## NbSeS in P3m1, no. 156, 3/3 SL
rev-vdW-DF2 results
volume: 20.8 Å³ per atom